## V_O–H complex near the a-HfO2/a-SiO2 interface, 1.5 Å into the amorphous SiO2 from interface 1
DFT (r2SCAN) results
remark: one site in one model; the defect moves or rebonds away from this site; includes a wider rearrangement of the stack; the same calculation in HSE06 missed its lab check
transition level above valence band of amorphous HfO2 (+1/-1): 3.29 eV

## V_O–H complex near the a-HfO2/a-Al2O3 interface, 1.9 Å into the amorphous Al2O3 from interface 1
hybrid DFT (HSE06) results
remark: one site in one model; the passivant doesn't stay bonded at the defect; this method missed its lab check
transition level above valence band of amorphous HfO2 (+3/+1): 2.96 eV